Calculated properties

When NbWSe<sub>4</sub> [P2/m] is calculated with GFN1-xTB (tight binding), the K<sub>0</sub> is 48 GPa.